formula, case, method, remark, shortest bond length Ru-Ru [Å], longest bond length Ru-Ru [Å], bond length Ru-Cl (to the adsorbate) [Å]
"Ru(0001), with a quarter layer of O in hcp hollows (2×2)", "surface Ru atom (bonded to 9 Ru, and to Cl of the adsorbate; 1.2 Å below the adsorbate-free surface's top heavy atom; one of 3 alike) beside reacted WOCl4 (split into Cl3OW (on O and Ru) and Cl (on Ru)), coverage 0.99 per nm²", r2SCAN+rVV10, other products may be lower, 2.58, 2.72, 2.47